Simulation summary

DFT-r2SCAN run on NiRuZnGe in F-43m finished: E_f = -0.2 eV atom⁻¹
DFT-r2SCAN run on FeGaRuV in F-43m finished: E_f = -0.3 eV atom⁻¹
DFT-r2SCAN run on YZr2 in Cmcm finished: E_f = 0.1 eV atom⁻¹
DFT-r2SCAN run on EuF8Y2 in Cm finished: E_f = -4.4 eV atom⁻¹
r2SCAN+rVV10 run on Cs3TiTe3 in C2/m finished: E_f = -1.2 eV atom⁻¹
DFT-r2SCAN run on La4Ir2Ag5 in P2/m finished: E_f = -0.4 eV atom⁻¹
DFT-r2SCAN run on GaLiPtRh in F-43m finished: E_f = -0.7 eV atom⁻¹
DFT-r2SCAN run on Ag7Ba2Mg12 in P-6 finished: E_f = -0.2 eV atom⁻¹
DFT-r2SCAN run on Hf4NbRu5 in P4/mmm finished: E_f = -0.7 eV atom⁻¹
DFT-r2SCAN run on Ca2Pd3Si5 in Ibam finished: E_f = -0.7 eV atom⁻¹
r2SCAN+U+rVV10 run on Br8Fr3Mn2 in R-3m finished: E_f = -1.5 eV atom⁻¹
DFT-r2SCAN run on BaGeNi2 in Pmmn finished: E_f = -0.4 eV atom⁻¹